ZnS(100) [F-43m]/MgSe(100) [Fm-3m]; r2SCAN+rVV10 with HSE06 band edges; VBO (ZnS relative to MgSe): -0.184 eV; CBO (ZnS relative to MgSe): 0.683 eV
InGaAs (In fraction 0.875)/In₀.₂₅Al₀.₇₅As₀.₆₈₇₅Sb₀.₃₁₂₅ heterojunction on a (001) GaSb substrate; HSE06 + SOC; CBO (In₀.₂₅Al₀.₇₅As₀.₆₈₇₅Sb₀.₃₁₂₅ relative to In₀.₈₇₅Ga₀.₁₂₅As): 1.01 eV; VBO (In₀.₈₇₅Ga₀.₁₂₅As relative to In₀.₂₅Al₀.₇₅As₀.₆₈₇₅Sb₀.₃₁₂₅): 0.000731 eV; theoretical energy gap of In₀.₈₇₅Ga₀.₁₂₅As: 0.218 eV; theoretical energy gap of In₀.₂₅Al₀.₇₅As₀.₆₈₇₅Sb₀.₃₁₂₅: 1.23 eV
nickel orthosilicate (Fd-3m); r²SCAN; enthalpy of formation: -1.96 eV atom⁻¹ [measured: formation enthalpy = -328 kcal/mol, or -2.03 eV/atom (spinel, 298 K)]
Cu2GaAlO4 (P2/m); r²SCAN; modulus of rigidity (G): 77 GPa; Young's modulus (Y): 201 GPa
PbSe(100) [Fm-3m]/MnPS₃(001) [C2/m]; r2SCAN+rVV10 with HSE06 band edges; VBO (PbSe relative to MnPS₃): 2.22 eV; CBO (PbSe relative to MnPS₃): -0.452 eV
FeNi(001) [P4/mmm]/SrSnO₃(010) [Pnma] junction; r2SCAN+rVV10 (remark: this method failed a lab check: work of separation); W_sep: 2.59 J/m²
Nb₂CS₂/ML SnO junction; r2SCAN+rVV10; energy per unit area to separate the interface into unrelaxed slabs: 0.260 J/m²; interfacial separation d_int: 3.45 Å; work function Φ of the contact: 5.82 eV; E_vac(with sheet) − E_vac(without sheet): -0.592 eV
InGaAs (In fraction 0.5)/InAlP (In fraction 0.6875) heterojunction on a (001) AlAs substrate; HSE06 + SOC; CBO (In₀.₆₈₇₅Al₀.₃₁₂₅P relative to In₀.₅Ga₀.₅As): 0.648 eV; VBO (In₀.₅Ga₀.₅As relative to In₀.₆₈₇₅Al₀.₃₁₂₅P): 0.717 eV; theoretical energy gap of In₀.₅Ga₀.₅As: 0.767 eV; theoretical energy gap of In₀.₆₈₇₅Al₀.₃₁₂₅P: 2.13 eV
Fm-3m Li2O(111) on R-3m Ba3P2O8(0001); r2SCAN+rVV10 with HSE06 band edges; VBO (Li₂O relative to Ba₃P₂O₈): 1.27 eV; CBO (Li₂O relative to Ba₃P₂O₈): 0.882 eV
Nb₃Te₄(11-20) [P6₃/m]/V₂O₅(001) [P2₁/m] contact; r2SCAN+rVV10 with HSE06 band edges (remark: this method failed a lab check: a barrier's change between two metals on one substrate); electron barrier height: 0.317 eV; hole barrier height: 2.52 eV
Tl(0001) [P6₃/mmc]/TiO₂(100) [P4₂/mnm] junction; r2SCAN+rVV10; d_min (film–substrate): 2.55 Å; interface dipole potential step ΔV: -1.79 eV
NaCl(110) [Fm-3m]/AlGa₃N₄(010) [Cm] [wurtzite (11-20)]; r2SCAN+rVV10 with HSE06 band edges; VBO (NaCl relative to AlGa₃N₄): -2.74 eV; CBO (NaCl relative to AlGa₃N₄): 0.211 eV
GaAs0.5625Sb0.4375/AlAs on GaAs(110); HSE06 + SOC; CBO (AlAs relative to GaAs₀.₅₆₂₅Sb₀.₄₃₇₅): 0.0135 eV; VBO (GaAs₀.₅₆₂₅Sb₀.₄₃₇₅ relative to AlAs): 1.20 eV; theoretical energy gap of GaAs₀.₅₆₂₅Sb₀.₄₃₇₅: 0.752 eV; theoretical energy gap of AlAs: 1.97 eV
Hf₂Os₃Ge (R-3m); r²SCAN; net spin moment: 0.00 μB per atom
TaVCr (Imma), partner: Zn(0001), face: (0 1 0); r2SCAN+rVV10; interfacial adhesion work W_adh with Zn(0001) at the r²SCAN+rVV10 level: 4.22 J/m²; Wad/W_coh with Zn(0001) (r²SCAN+rVV10): 3.54
IrO₂/InAs(110); r2SCAN with HSE06 band edges (remark: this method failed a lab check: a barrier's change between two contacts on one III–V crystal; this method failed a lab check: a barrier's change between two nitrides or other such compounds on Si or Ge); electron barrier height: -0.428 eV; hole barrier height: 0.677 eV
Mg₂Si(111) [Fm-3m]/Rb₂Te(111) [Fm-3m] junction; r2SCAN+rVV10; W_sep: 0.294 J/m²; d_min (film–substrate): 3.02 Å; interface dipole potential step ΔV: 1.82 eV
KTaO₃(110) [Pm-3m]/BaTiO₃(110) [P4mm] junction, fit 2; r2SCAN+rVV10; W_sep: 2.98 J/m²; d_min (film–substrate): 1.99 Å; interface dipole potential step ΔV: 0.694 eV
In₀.₂₅Ga₀.₇₅As₀.₇₅Sb₀.₂₅/Al₀.₅Ga₀.₅As₀.₃₁₂₅Sb₀.₆₈₇₅ heterojunction on a (001) InP substrate; HSE06 + SOC; CBO (Al₀.₅Ga₀.₅As₀.₃₁₂₅Sb₀.₆₈₇₅ relative to In₀.₂₅Ga₀.₇₅As₀.₇₅Sb₀.₂₅): 0.811 eV; VBO (In₀.₂₅Ga₀.₇₅As₀.₇₅Sb₀.₂₅ relative to Al₀.₅Ga₀.₅As₀.₃₁₂₅Sb₀.₆₈₇₅): -0.0852 eV; theoretical energy gap of In₀.₂₅Ga₀.₇₅As₀.₇₅Sb₀.₂₅: 0.534 eV; theoretical energy gap of Al₀.₅Ga₀.₅As₀.₃₁₂₅Sb₀.₆₈₇₅: 1.26 eV
Pnma SrHfO3(001) on R-3m CdCN2(11-20); r2SCAN+rVV10; W_sep: 1.20 J/m²; d_min (film–substrate): 2.07 Å; interface dipole potential step ΔV: 0.664 eV
Nb₂SiS (Pmm2); r²SCAN; K0: 173 GPa
PtRe gate on a-Al₂O₃; r²SCAN (remark: a learned potential made the glass); work function of the separated electrode: 4.87 eV; work per unit area to separate the interface without relaxation: 1.56 J/m²
Re(0001)/N-terminated Ta₂N(−12−11) (ε-Fe2N type) interface; r2SCAN+rVV10; W_sep: 4.17 J/m²; effective work of adhesion min(W_sep, 2γ_metal): 4.17 J/m²; angle of contact: 72.6 °; equilibrium interface separation deq: 1.36 Å
CuBr(110) [F-43m]/YScO₃(001) [Pnma] junction; r2SCAN+rVV10; W_sep: 1.23 J/m²; d_min (film–substrate): 1.87 Å; interface dipole potential step ΔV: 0.772 eV
SnO₂(100) [P4₂/mnm]/CaSb₂O₆(11-20) [P-31m]; r2SCAN+rVV10 with HSE06 band edges; VBO (SnO₂ relative to CaSb₂O₆): 0.0662 eV; CBO (SnO₂ relative to CaSb₂O₆): -1.89 eV
Fm-3m Co2MnGa(100) on P-6m2 NbN(10-10); r2SCAN+rVV10; W_sep: 2.96 J/m²; d_min (film–substrate): 1.94 Å; CPD: -1.74 eV
NdMg₂(111) [Fd-3m]/K₃Sb(0001) [P6₃/mmc] junction; r2SCAN+rVV10 (remark: this method failed a lab check: work of separation); W_sep: 0.861 J/m²
NaCl(100) [Fm-3m]/AgGaTe₂(103) [I-42d], fit 2; r2SCAN+rVV10 with HSE06 band edges; VBO (NaCl relative to AgGaTe₂): -2.79 eV; CBO (NaCl relative to AgGaTe₂): 2.83 eV
NbC(100) [Fm-3m]/PdGa(100) [P2₁3] junction; r2SCAN+rVV10; W_sep: 1.57 J/m²; d_min (film–substrate): 2.16 Å; CPD: -0.952 eV
Im-3m Nb(110) on Pm-3m SrTiO3(100); r2SCAN+rVV10 with HSE06 band edges (remark: this method failed a lab check: a barrier's change between two metals on one substrate); electron barrier height: 0.215 eV; hole barrier height: 3.12 eV
MgB₂(0001) [P6/mmm]/Mg₃Sb₂(0001) [P-3m1] junction; r2SCAN+rVV10 (remark: this method failed a lab check: work of separation); W_sep: 1.82 J/m²
BaZrO₃(100) [Pm-3m]/GaAs(100) [F-43m], fit 2; r2SCAN+rVV10 with HSE06 band edges; VBO (BaZrO₃ relative to GaAs): -2.43 eV; CBO (BaZrO₃ relative to GaAs): 0.942 eV